First-principles data

PBEsol, with HSE06's band energies run on β-gallium(II) sulfide finished: electron transport relaxation time τe = 29 fs, electron mobility along the highest-mobility axis (full matrix elements) = 100 cm²/Vs, HSE06 electron DOS effective mass = 1.54 m_e, absolute value of the Seebeck coefficient S at n = 10¹⁸ cm⁻³ (n-type, same model) = 490 uV/K, electron weighted mobility μw (mobility × DOS mass^(3/2)) = 180 cm²/Vs, electron mobility along the c axis of a tetragonal, trigonal or hexagonal crystal = 86 cm²/Vs